Calculated properties

Q: What does DFT-r2SCAN give for O<sub>12</sub>W<sub>5</sub> (space group No. 39)?
A: The shear modulus G is 91 GPa and the elastic modulus (E) is 227 GPa.

Q: What does DFT-r2SCAN give for IrPtBe4 (space group F222)?
A: The shear modulus G is 99 GPa and the elastic modulus (E) is 256 GPa.

Q: What does DFT-r2SCAN give for InTi<sub>2</sub>W (space group No. 123)?
A: The shear modulus G is 71 GPa and the elastic modulus (E) is 183 GPa.